Formula & Symmetry & Case & Theory & Remark & Result \\
\hline
zinc-blende InP & F-43m & interstitial Zr, in the lowest form on its migration path & DFT-HSE06 & the same calculation in r2SCAN missed its lab check & relaxation volume for q = +4, E_F at the VBM 38.3 Å³; trace of the relaxation volume tensor for q = +4, E_F at the CBM 95.1 Å³ \\
adsorbate-free Ge(001)-(2×1) & - & reaction SiCl4(g) → SiCl3* + Cl* (dissociative adsorption; the two halves go to neighbouring atoms of two dimers in one row) at whichever two nearby dimer atoms give the lowest path (bare Ge and bare Ge), A = 2.56 nm² per surface cell & RPBE//r²SCAN+rVV10 & not checked against measurements & adsorption energy before reaction, E(adsorbed) − E(separated) 0.29 eV; energy change on going from the separated reactants to the product -0.57 eV; reaction energy at the most stable site found, from separated reactants to product -0.74 eV \\
N_O with added F near the a-Al₂O₃/a-InGaZnO₄ interface & - & in the amorphous InGaZnO₄, 0.2 Å away from interface 1 & TASK & one site in one model; one charge is only metastable; includes a wider rearrangement of the stack; an unsure charge correction; its depth differs with its charge; the same calculation in HSE06 missed its lab check & E(+5/+4) − E_V, with E_V of amorphous InGaZnO₄ -1.65 eV \\
O vacancy near the interface of amorphous Al₂O₃ on one-layer MoS₂ & - & 1.5 Å into the amorphous Al2O3 from interface 1, total charge +2, reaction: H in the O vacancy + H on a nearby anion → the vacancy + H2 & r²SCAN+rVV10 + harmonic transition-state theory & one path at one site in one model; may include a change elsewhere in the stack; the products have a lower arrangement; only H's modes are counted; no tunnelling; not checked against measurements & hydrogen/deuterium rate ratio of the back reaction at 125 °C 1.9; hydrogen/deuterium rate ratio of the back reaction at 400 °C 1.9 \\
amorphous indium gallium oxide with an atomic In:Ga ratio of 1:5 & - & hydroxyl's H at interstitial H (charge +1) & LAK on r²SCAN geometries & such values missed their lab check, which had only other elements; a learned potential made the glass; some sites include a lasting rearrangement of the glass & ²H nuclear quadrupole coupling constant C_Q for H on O coordinated to 1 In and 1 Ga (mean absolute value, 9 sites) 0.205 MHz; ²H nuclear quadrupole coupling constant C_Q for H on O coordinated to 1 In and 2 Ga (mean absolute value, 4 sites) 0.211 MHz \\
aqueous HF-assisted peracetic acid oxidation of the Ge-H bond of Ge(SiH₃)₃-H, a cluster model for SiGe & - & extra explicit H2O: 3, etchant: 1 M and preassociated, oxidation: single-step & ωB97M-V/SMD//B3LYP-D4 & this method missed its lab check & Gibbs free energy of the reactant complex relative to the separated reactants at 25 °C 23.7 kJ mol⁻¹; G(product complex) − G(separated reactants) at 25 °C -332.4 kJ mol⁻¹ \\
regular silicon-silicon bond near the interface of SiO₂ with (001) silicon (structural model 2) & - & 1.9 Å into the Si from interface 1, total charge 0, reaction: Si-Si + NH3 → Si-NH2 + H-Si & HSE06 + transition-state theory with a kT/h prefactor & one path at one site in one model; an end point may not be fully relaxed; more than one step, with one saddle converged; not checked against measurements & decadic logarithm of the ZPVE-corrected rate constant of the reverse reaction in s⁻¹ at 125 °C -11.8; decadic logarithm of the ZPVE-corrected rate constant of the reverse reaction in s⁻¹ at 400 °C -1.5 \\
ligand-exchange pathway from RhF₆ + Ga(CH₃)₃ to Rh(CH₃)F₅ + Ga(CH₃)₂F in the gas phase & - & - & PBE0-D3(BJ) on a saddle from the learned potential OrbMol-v2 & not checked against measurements; DFT didn't confirm this saddle & transition-state electronic energy relative to the separated reactants (quartet path, step 2 of 2) -224.6 kJ/mol \\
AlN & - & phosphorus substitutional on aluminum, total spin moment of 1 μB in the +1 charge state and 0 μB in the 0 charge state, with a metastable structure in the 0 charge state & HISS + one-dimensional multiphonon theory with HSE06 coupling & one charge is never the lowest (negative U); one vibration describes it poorly; from an extrapolated curve; depends on where the coupling is taken; such values missed their lab check badly, and real capture can be far faster & σ_p(T = 300 K) for direct multiphonon capture of a hole at a defect of charge 0 4.5e-24 cm² \\
fcc Rh Σ3(111)[11̄0] symmetric tilt GB (coherent twin) with Ni solute & - & occupying Rh lattice sites, 1.33 solutes per nm² & r²SCAN + Landauer transport & this method missed its lab check on pure metals' clean boundaries; what a magnetic solute adds depends strongly on the functional; the functionals differ on the solute's moment; may not be converged & change in specific resistance relative to the clean grain boundary 0.0385 fΩ m²; AR 0.112 fΩ m²; ⟨R⟩, average electron reflection probability 19.9 %; specific Landauer conductance (per unit area) 1.772 ×10¹⁵ S/m² \\
adsorbate-free Pt (111) facet & - & Cl atom (in ClF; bonded to F, and to Pt of the surface) of reacted ClF3 (split into ClF (on Pt) and 2 × F (on Pt)), adsorption density 0.94 nm⁻² & r²SCAN on r²SCAN+rVV10 geometries & other products may be lower & initial-state Bader charge of Cl (no core hole) 0.48 e; q_Bader(Cl) with the core hole (hole charge included) 0.49 e; ΔN_Bader of the adsorbate (core-hole state minus ground state, overestimates charge transfer) 0.94 \\
GaN & - & manganese substitutional on gallium neighboring a silicon substitutional on gallium, charge 0, spin 5/2, about Cs symmetry, nucleus: Mn with 4 N at 2.07 to 2.13 Å, part of the defect and with the most spin & DFT-HSE06 & - & Voronoi atomic spin population ρ 4.574 electrons; N_s↑ − N_s↓ in the atom's PAW sphere 0.028 electrons; p-orbital spin population in the atom's PAW sphere 0.070 electrons; integrated d spin density inside the atomic PAW sphere 4.310 electrons \\
the reaction Ni(tmeda)Cl2* → Ni(CH3N(CH2)CH2CH2N(CH3)CH3)Cl2* + H* on Al/Ni-terminated NiAl(110) precovered with 3.0 CH3CH(CH2)CH3 per nm² & - & 1.64 nm² cell, tmeda: tetramethylethylenediamine & r²SCAN+rVV10//rev-vdW-DF2 & the same calculation in rev-vdW-DF2 missed its lab check on clean surfaces' barriers; the barrier may be far too high, as the path may not begin at the reactant's lowest pose; the barrier may be too low, as DFT didn't follow the whole path; may be bound too weakly, as this method favours another spin & transition-state energy relative to the adsorbed reactant 1.58 eV; energy of the activated complex relative to the reactant in the gas phase 0.71 eV; change in transition-state energy from the clean surface, with both energies relative to the gas 0.85 eV \\
amorphous indium gallium oxide with an atomic In:Ga ratio of 1:2 & - & O atom (bonded to 1 In and 2 Ga; 2.85 Å from the defect) at interstitial H (charge +1; as a hydroxyl; nearest metals Ga at 2.5 Å, Ga at 2.6 Å, Ga at 2.8 Å, Ga at 2.9 Å and In at 3.1 Å) & DFT-r2SCAN & not checked against measurements; a learned potential made the glass; includes a lasting rearrangement of the glass; without the cell's charged background, about 0.2 eV higher per unit of positive charge; with the core hole its sign may differ & initial-state O 1s core-level binding energy shift relative to the O average in the defect-free film -0.58 eV; initial-state O 1s core-level shift (CLS) from the same atom's binding energy in the pristine structure 0.28 eV \\
amorphous Ga2O3 & - & O atom (bonded to 3 Ga; 3.28 Å from the defect) at an O vacancy (charge +2; the missing O was bonded to 3 Ga; nearest metals Ga at 1.8 Å, Ga at 2.5 Å, Ga at 2.5 Å, Ga at 2.5 Å and Ga at 3.1 Å) & LAK on r²SCAN geometries & such values missed their lab check; a learned potential made the glass; includes a lasting rearrangement of the glass & NQCC C_Q for ¹⁷O 5.02 MHz \\
c-BN & - & potassium substitutional on boron, each chemical potential set to the energy per atom of the pure element & DFT-HSE06 & not converged with the cell's size; not checked against measurements & E_f(q = -2, E_F = E_VBM) 22.92 eV \\
HfZrO₄ & Pc, No. 7 & lanthanum substitutional on zirconium neighboring a missing oxygen atom, at an O site coordinated by 1 Hf and 2 Zr (mean distance 2.11 Å), magnetic moment 0 μB in charge state +1 and 1 μB in charge state 0 & DD-r²SCAN & such values missed their lab check & 0 K emission peak width (FWHM) for capture of a CBM electron by the +1 charge state 0.51 eV \\
In₃AlAs₄ & P4̄3m, No. 215 & interstitial manganese atom, ordered alloy & r²SCAN+rVV10 with HSE06 band edges & a lower state may be missing; a further charge may be stable & highest stable charge state 2 e; lowest stable charge state 1 e \\
amorphous In-Ga-Zn oxide (In:Ga:Zn = 2:1:3) & - & Zn atom (bonded to 5 O; to 4 O without the defect; 2.56 Å from the defect) at interstitial H (charge -1; as a hydroxyl; nearest metals Ga at 2.3 Å, Zn at 2.6 Å, Ga at 2.6 Å, In at 2.8 Å and In at 2.8 Å) & HSE06 on r²SCAN geometries & such values missed their lab check; a learned potential made the glass; metals trap two of the electrons, and in HSE06 such forms are almost never as stable as charge +1; includes a lasting rearrangement of the glass & zinc-67 quadrupolar coupling C_Q 15.8 MHz \\
Re & P63/mmc & C trapped at a vacancy, C next to 5 Re, including the vacancy's formation, C taken from diamond & RPBE on rescaled r²SCAN geometries & not checked against measurements & heat of solution without zero-point correction 2.72 eV \\
product complex of the gas-phase protolysis Cu(P(CH3)3)Cp + CH3OH → Cu(P(CH3)3)(CH3O) + CpH & - & multiplicity = 1 & r²SCAN-D4//ωB97X-D3(BJ) & not checked against measurements & 298 K enthalpy referenced to the isolated reactants 19.9 kJ mol⁻¹ \\
quartz-type GeO₂ & - & hafnium substitutional on germanium neighboring a nitrogen substitutional on oxygen, charge +1, spin 1, about C1 symmetry, nucleus: O with 1 Ge at 1.73 Å and 1 Hf at 1.90 Å, 2.88 Å from the atom with the most spin & PBEsol on HSE06 geometries & - & isotropic ¹⁷O HFCC -0.69 MHz; ¹⁷O dipolar hyperfine coupling T (A∥ = a_iso + 2T) -1.80 MHz; ¹⁷O nuclear quadrupole coupling e²Qq/h -4.55 MHz; Voronoi atomic spin population ρ 0.022 electrons \\
atomic H adsorbed on Al-terminated RuAl(100) precovered with 2.5 Me-amd per nm² & - & 1.61 nm² cell, Me-amd: N,N'-dimethylacetamidinate & rev-vdW-DF2 & this method missed its lab check on clean surfaces & H₂(g)-referenced formation energy -0.39 eV \\
adsorbate-free Ti (0001) facet & - & C atom (in C5HF4O2; bonded to 2 C and O) of reacted hexafluoroacetylacetone (enol) (split into C5HF4O2 (on Ti), 2 × F (on Ti) and H (on Ti)), adsorption density 0.84 nm⁻² & r²SCAN on r²SCAN+rVV10 geometries & other products may be lower & initial-state Bader charge of C (no core hole) 0.67 e; q_Bader(C) with the core hole (hole charge included) -0.67 e; ΔN_Bader of the adsorbate (core-hole state minus ground state, overestimates charge transfer) 0.64 \\
pristine (001) facet of m-HfO₂ & - & surface Hf atom (bonded to 5 O, and to F of the adsorbate; 1.4 Å below the adsorbate-free surface's top heavy atom) beside intact adsorbed CHF3, adsorption density 0.95 nm⁻² & r²SCAN on r²SCAN+rVV10 geometries & the surface is metastable, as it has a lower form; a bond of the surface opens & initial-state Bader charge of Hf (no core hole) 2.60 e; q_Bader(Hf) with the core hole (hole charge included) 2.76 e \\
Al(CH₃)₃ on the Al-terminated (110) surface of D0₂₃ ZrAl₃ & - & - & optB88-vdW//rev-vdW-DF2 & the same calculation in rev-vdW-DF2 missed its lab check; some starts fell apart, so it may be short-lived & energy of adsorption (negative = exothermic) -1.17 eV; reaction energy of formation from solid aluminum, gaseous CH₄ and gaseous H₂ 0.65 eV \\
adsorbate-free W (110) facet & - & N atom (in C8H24N4Ta; bonded to 2 C and Ta, and to W of the surface; one of 3 alike) of the adsorbed product of the step Ta(NMe2)5 → Ta(NMe2)4* + NMe2*, adsorption density 0.88 nm⁻² & r²SCAN+rVV10 & the product may have lower forms & nitrogen–carbon bond length 1.47 Å; nitrogen–tantalum bond length 2.08 Å; r(N_ads–W_surf) 2.31 Å; vertical distance above the highest heavy atom of the adsorbate-free surface 2.4 Å \\
Pmc21 MgZnO₂ doped with 2.6×10^21 cm^-3 Zr on Mg sites (12.5% substitution) & - & ordered alloy, periodic neutral dopants, undoped r2SCAN lattice, site symmetry m, no SOC & DFT-r2SCAN & not checked against measurements; the host is distorted throughout the cell; another form is close in energy, and other methods may prefer it; the conduction band edge is ill-defined & ΔE of the lowest split CBM level (doped minus undoped) -0.575 eV; spectral weight of the lowest level of the split conduction band edge 76 %; dopant-induced shift of the second-lowest CBM sublevel 1.451 eV; Bloch spectral weight of the next-to-lowest level of the split CB edge 17 % \\
clean germanium (001) 2×1 surface under an equibiaxial in-plane strain of −3.0% & - & neutral P atom on Ge's site, A = 1.20 nm² per surface cell & rev-vdW-DF2//r²SCAN+rVV10 & r2SCAN+rVV10 missed its lab check & segregation energy to the 2nd atomic layer from the 9th (negative = energetically favored) -0.85 eV \\
N on O's site with added H near the interface of amorphous HfO2 on amorphous In3GaZn2O8 & - & 0.5 Å into the amorphous In3GaZn2O8 from interface 1 & DFT-HSE06 & one site in one model; the passivant doesn't stay bonded at the defect & net spin magnetic moment in charge state +2 0.00 μ_B \\
amorphous gallium zinc oxide with an atomic Ga:Zn ratio of 1:2 & - & Ga atom (bonded to 4 O at 1.80 to 1.88 Å) (the lower in coupling of 2 such), sample 3, generated by quenching, no defect introduced & DFT-r2SCAN & such values missed their lab check; a learned potential made the glass & ⁷¹Ga NMR quadrupolar coupling parameter C_Q -12.6 MHz; η_Q 0.63 \\
4H-SiC & - & arsenic substitutional on silicon neighboring a germanium substitutional on silicon, 4H polytype, charge +1, on the Si site with 4 C at 1.88 to 1.89 Å and the Si site with 4 C at 1.89 to 1.90 Å, atom: As with 4 C at 1.91 to 1.92 Å, part of the defect & HSE06 ΔSCF on r²SCAN geometries & such values missed their lab check & ΔE_B(As 3d) relative to As_Si (q = +1) -0.02 eV \\